Computed values

r2SCAN+rVV10 gives vacancy-compensated Al-doped rocksalt Zn0.67Mg0.33O (Al on 12.5% and vacancies on 6.25% of all cation sites) (zero external stress, random alloy modelled by one Zn23Mg16Al6O48 SQS) an average QTAIM atomic charge of Zn of 1.32 e, an average QTAIM atomic charge of Mg of 1.75 e, an average QTAIM atomic charge of Al of 2.58 e and an average QTAIM atomic charge of O of -1.54 e.
r2SCAN+rVV10 predicts that vacancy-compensated Ti-doped rocksalt Zn0.67Mg0.33O (Ti on 4.17% and vacancies on 4.17% of all cation sites) (zero external stress, random alloy modelled by one Zn28Mg16Ti2O48 SQS) has an average QTAIM atomic charge of Zn of 1.33 e, an average QTAIM atomic charge of Mg of 1.75 e, an average QTAIM atomic charge of Ti of 2.33 e and an average QTAIM atomic charge of O of -1.45 e.